DFT results

At the PET-OMAD-S (machine-learned potential) level, Hf5Nb4C6 (P1) shows an energy of formation of -0.8 eV/atom.